DFT results

Formula & System & Method & Remark & Result \\
\hline
oxidative reaction of HOCl with the Si–H bond of the silicon model cluster SiH(SiH$_{3}$)$_{2}$–H in aqueous medium & +3 explicit H2O, 1 M etchant, 1-step oxidation & ωB97M-V/SMD//B3LYP-D4 & this method missed its lab check & Gibbs energy of the transition state relative to the separated reactants (Si-O forms, H-O forms, Si-H breaks, O-Cl breaks and H transfer, 25 °C) 140.8 kJ/mol \\
the aqueous oxidation of the Ge-H bond of GeH2(SiH3)-H (a cluster model of SiGe) by H2O2 with HF & 3 further explicit waters, etchant at 1 mol/L, its parts already together, one-step oxidation & ωB97M-V/SMD//B3LYP-D4 & this method missed its lab check; probably too high, as this functional overestimates saddles with a long O-O bond & Gibbs energy of the transition state relative to the separated reactants (Ge-O forms, H-O forms, Ge-H breaks, O-O breaks and H transfer, 25 °C) 152.7 kJ mol⁻¹ \\
the aqueous cleavage of the Ge-Se bond of GeH2(OH)-SeGeH3 (a cluster model of GeSe) by H3PO4 & 3 further explicit waters, etchant at 1 mol/L, direct path with no adduct & ωB97M-V/C-PCM//B3LYP-D4 & this method missed its lab check; no saddle was found, so a constrained structure stands in for it & free-energy barrier from the separated reactants for Ge–O bond formation and Ge–Se bond cleavage at 25 °C 83.3 kJ mol⁻¹ \\
the aqueous oxidation of the Si-H bond of Si(GeH3)3-H (a cluster model of SiGe) by H2O2 with HCl & 3 further explicit waters, etchant at 1 mol/L, its parts already together, one-step oxidation & ωB97M-V/SMD//B3LYP-D4 & this method missed its lab check; probably too high, as this functional overestimates saddles with a long O-O bond & Gibbs energy of the transition state relative to the separated reactants (Si-O forms, H-O forms, Si-H breaks, O-O breaks and H transfer, 25 °C) 138.5 kJ mol⁻¹ \\